Simulation summary

Compound & Case & Functional & Remark & Largest kinetic energy acquired by a recoiling H atom of the target [eV] \\
\hline
(0001)-oriented beta-Si3N4 with 6.0 NH2 plus 6.0 NH per nm² of surface & one impact of a neutral 25 eV Ar atom, incident along the normal, aimed at a point 0.1 Å from the highest Si atom, on a line that passes 0.52 Å from H 0.9 Å above the top and 0.98 Å from N at the top, slab at 0 K & r²SCAN molecular dynamics & one trajectory, not a mean & 3.22 \\